Computed values

compound; symmetry; case; method; remark; result
cubic GaP; F-43m; Ga-site As at a perfect 60° dislocation with Ga core, Burgers vector 1/2⟨110⟩, line along ⟨110⟩, glide plane (111), core structure: glide set, with a 5/7 ring and a single period, one defect per 15.4 Å of line; HSE06 on r2SCAN geometries; the same calculation in r2SCAN missed its lab check in Si; "E_b to the dislocation (E_b > 0 attractive), E_F − E_VBM = 0.28 eV 1.59 eV; E_b to the dislocation (E_b > 0 attractive), E_F − E_VBM = 1.51 eV 3.04 eV"
hexagonal CSi; P6_3mc; Li_i at the C-terminated core of the 90° Shockley partial of a basal-plane dislocation, 4H polytype, Burgers vector 1/3⟨1-100⟩, line along ⟨11-20⟩, glide plane (0001), core structure: glide set, with the double-period reconstruction, one defect per 12.3 Å of line; r2SCAN meta-GGA; this method missed its lab check in Si; defect–dislocation interaction energy at defect charge q = +1, with attraction counted as positive 0.87 eV
cubic Nb; Im-3m; Pt_Nb at the 1/2⟨111⟩ edge dislocation, dislocation with b = 1/2⟨111⟩ lying along ⟨112⟩ in the (110) slip plane, defect–image distance 8.0 Å along the line; r2SCAN on PBEsol geometries; this method missed its lab check in other metals; dislocation binding energy E_b (E_b > 0 means attraction) 0.05 eV
hexagonal GaN; P6_3mc; Li substituting for Ga at an a-type threading edge dislocation (TED), Burgers vector 1/3⟨11-20⟩, line along [0001], glide plane (1-100), core structure: 5/7 ring, one defect per 10.4 Å of line; dielectric-dependent r2SCAN hybrid on r2SCAN geometries; the same calculation in r2SCAN missed its lab check in Si; E_bind to the dislocation, positive when bound, E_F at 51% of E_g from the valence band maximum, q_core = 0 and q_bulk = -2 2.85 eV
cubic AsGa; F-43m; beryllium interstitial at the As-core 30-degree Shockley partial, Burgers vector 1/6⟨112⟩, line along ⟨110⟩, glide plane (111), core structure: glide set, with its core atoms paired along the line, one defect per 16.0 Å of line; r2SCAN meta-GGA; this method missed its lab check in Si; "defect–dislocation binding energy at midgap E_F, q = 0 at the core and q = +2 in the bulk, positive for attraction 1.97 eV; defect–dislocation interaction energy at defect charge q = 0, with attraction counted as positive 2.12 eV"
ZnO; P63mc; Na on Zn's site at the threading mixed (a+c) dislocation, Burgers vector 1/3⟨11-23⟩, line along [0001], glide plane (1-100), lowest core structure found, one defect per 10.4 Å of line; dielectric-dependent r2SCAN hybrid on r2SCAN geometries; "the same calculation in r2SCAN missed its lab check in Si; may not be converged with the cell's size"; defect–dislocation interaction energy at defect charge q = -1, with attraction counted as positive 0.79 eV
cubic C; Fd-3m; C interstitial at the 30° Shockley partial dislocation, Burgers vector 1/6⟨112⟩, line along ⟨110⟩, glide plane (111), core structure: glide set, with its core atoms paired along the line, one defect per 10.1 Å of line; HSE06 on r2SCAN geometries; the same calculation in r2SCAN missed its lab check in Si; "defect–dislocation interaction energy at defect charge q = 0, with attraction counted as positive 4.96 eV; defect–dislocation interaction energy at defect charge q = +1, with attraction counted as positive 4.39 eV; defect–dislocation interaction energy at defect charge q = -1, with attraction counted as positive 5.41 eV"
cubic Ge; Fd-3m; substitutional W on the Ge site at the 90° Shockley partial dislocation, Burgers vector 1/6⟨112⟩, line along ⟨110⟩, glide plane (111), core structure: glide set, with the double-period reconstruction, one defect per 16.1 Å of line; dielectric-dependent r2SCAN hybrid on r2SCAN geometries; "the same calculation in r2SCAN missed its lab check in Si; an electronic state is unsure"; defect–dislocation binding energy at midgap E_F, q = -1 at the core and q = 0 in the bulk, positive for attraction 0.88 eV
cubic GaSb; F-43m; copper interstitial at the Sb-core 30-degree Shockley partial, Burgers vector 1/6⟨112⟩, line along ⟨110⟩, glide plane (111), core structure: glide set, with its core atoms paired along the line, one defect per 17.3 Å of line; HSE06 on r2SCAN geometries; "the same calculation in r2SCAN missed its lab check in Si; includes the potential of a charged line, which depends on the cell; an electronic state is unsure"; defect–dislocation binding energy at midgap E_F, q = -1 at the core and q = +1 in the bulk, positive for attraction 0.84 eV
cubic Ta; Im-3m; tungsten replacing tantalum at the 71-degree mixed (1/2)⟨111⟩ dislocation, dislocation with b = 1/2⟨111⟩ lying along ⟨111⟩ in the (110) slip plane, defect–image distance 8.5 Å along the line; GGA-PBEsol; the same calculation in r2SCAN missed its lab check; dislocation binding energy E_b (E_b > 0 means attraction) 0.06 eV
cubic CdTe; F-43m; hydrogen interstitial at the Cd-core 30-degree Shockley partial, Burgers vector 1/6⟨112⟩, line along ⟨110⟩, glide plane (111), core structure: glide set, unreconstructed, one defect per 18.5 Å of line; r2SCAN meta-GGA; "this method missed its lab check in Si; includes the potential of a charged line, which depends on the cell"; "E_b to the dislocation (E_b > 0 attractive), E_F − E_VBM = 0.36 eV 0.37 eV; E_b to the dislocation (E_b > 0 attractive), E_F − E_VBM = 1.12 eV 1.68 eV"
cubic InP; F-43m; In-site Be at a perfect 60° dislocation with In core, Burgers vector 1/2⟨110⟩, line along ⟨110⟩, glide plane (111), core structure: glide set, with a 5/7 ring and a single period, one defect per 16.7 Å of line; HSE06 on r2SCAN geometries; "the same calculation in r2SCAN missed its lab check in Si; includes the potential of a charged line, which depends on the cell"; "E_b to the dislocation (E_b > 0 attractive), E_F − E_VBM = 0.24 eV 1.14 eV; E_b to the dislocation (E_b > 0 attractive), E_F − E_VBM = 1.2 eV 0.56 eV"
Au; Fm-3m; Hf on Au's site at the 1/2⟨110⟩ 60° dislocation, Burgers vector 1/2⟨110⟩, line along ⟨110⟩, glide plane (111), one defect per 8.7 Å of line; GGA-PBEsol; "the same calculation in r2SCAN missed its lab check in other metals; only the best place tried, as it's hardly bound or is repelled"; dislocation binding energy E_b (E_b > 0 means attraction) 0.02 eV
cubic Si; Fd-3m; Cr replacing Si at the 90° Lomer dislocation, Burgers vector 1/2⟨110⟩, line along ⟨110⟩, glide plane (001), core structure: 5/7 ring, one defect per 15.4 Å of line; HSE06 on r2SCAN geometries; "the same calculation in r2SCAN missed its lab check; may be much too strong, as the cell's other dislocations add to the shear; the crystal between the cell's cores is strongly sheared"; "E_b to the dislocation (E_b > 0 attractive), E_F − E_VBM = 0.23 eV 0.89 eV; E_b to the dislocation (E_b > 0 attractive), E_F − E_VBM = 0.93 eV 1.54 eV"
AlAs; F-43m; Mg on Al's site at the Al core of the 30° Shockley partial, Burgers vector 1/6⟨112⟩, line along ⟨110⟩, glide plane (111), core structure: glide set, with its core atoms paired along the line, one defect per 16.1 Å of line; r2SCAN meta-GGA; "this method missed its lab check in Si; includes the potential of a charged line, which depends on the cell"; "defect–dislocation binding energy at midgap E_F, q = +1 at the core and q = -1 in the bulk, positive for attraction 0.53 eV; defect–dislocation interaction energy at defect charge q = -1, with attraction counted as positive 0.16 eV"